Calculated properties

ScSbTe3 (Pnma, no. 62) / r2SCAN, on the structure from r2SCAN+rVV10, of the electrons alone, at long wavelengths / refractive index in r2SCAN: 3.582 / birefringence in r2SCAN: 0.351
tetragonal thallium monoselenide / r2SCAN, on the structure from HSEsol, of the electrons alone, at long wavelengths / refractive index in r2SCAN: 3.242 / birefringence in r2SCAN: 0.295
TbCu3Te3 (R-3) / r2SCAN, on the structure from HSE06, of the electrons alone, at long wavelengths / refractive index in r2SCAN: 3.460 / birefringence in r2SCAN: 0.187
Cu2SiSe2S (Cmc2_1, no. 36) / r2SCAN, on the structure from B3LYP, of the electrons alone, at long wavelengths / refractive index in r2SCAN: 2.959 / birefringence in r2SCAN: 0.203
zircon-type lanthanum vanadate / r2SCAN, on the structure from HSE06, of the electrons alone, at long wavelengths / refractive index in r2SCAN: 1.970 / birefringence in r2SCAN: 0.211
In2GeS (I-42d) / r2SCAN, on the structure from r2SCANh, of the electrons alone, at long wavelengths / refractive index in r2SCAN: 3.466 / birefringence in r2SCAN: 0.243
MgTi2O2(PO4)2 (P21/c) / r2SCAN, on the structure from r2SCAN0, of the electrons alone, at long wavelengths / refractive index in r2SCAN: 1.886 / birefringence in r2SCAN: 0.149
CaTlCsO3 (Cmcm, no. 63) / r2SCAN, on the structure from r2SCAN0, of the electrons alone, at long wavelengths / refractive index in r2SCAN: 1.992 / birefringence in r2SCAN: 0.069